Calculated properties

We ran r2SCAN+rVV10 + transition-state theory with a kT/h prefactor on a trivalent germanium defect bonded to three oxygen atoms near the boundary between nitrided GeO₂ and (001) germanium (5.1 Å into the amorphous GeO2 from interface 1, total charge 0, reaction: Ge• + HF → Ge-F + H) (remark: one path at one site in one model; the released atom ends up bonded, not free; not checked against measurements) and found that its log10 kf (kf in s⁻¹, ZPE-corrected) at 125 °C is -5.1, its log10 kf (kf in s⁻¹, ZPE-corrected) at 400 °C is 2.5, its base-10 logarithm of the reverse rate constant (s⁻¹) including zero-point energy at 125 °C is -7.3 and its base-10 logarithm of the reverse rate constant (s⁻¹) including zero-point energy at 400 °C is 1.2.